| Compound | System | Theory | Remark | Infrared (IR) absorption intensity lost per simulation cell, as for one line of the same height [km/mol] |
|---|---|---|---|---|
| dried a-SiO2 surface (strained, exposed Si, 1.4 free OH nm⁻²) | loss peak (mostly the O-H stretch of OH bonded to Si) in the infrared difference spectrum (after less before, reacting groups only, field normal to the surface, 20 cm-1 line width) of the step O-H* + SiMe3(NMe2) → O-SiMe3* + HNMe2, A_cell = 1.5 nm² | r2SCAN+rVV10 | not checked against measurements; one small patch, and a learned potential made the glass; the product may have lower forms | 5.3 |
| Si(100)-2×1 saturated with one NH2 and one H per dimer (NH2 groups aligned on one side of the row) | loss peak (mostly the scissor of NH2 bonded to Si) in the infrared difference spectrum (after less before, reacting groups only, field normal to the surface, 20 cm-1 line width) of the step N-H* + MoO2Cl2 → N-MoO2Cl* + HCl, A_cell = 1.2 nm² | r2SCAN+rVV10 | not checked against measurements; this method's intensities are noisy on Si and Ge, and weak ones by twofold or more; the product may have lower forms | 20 |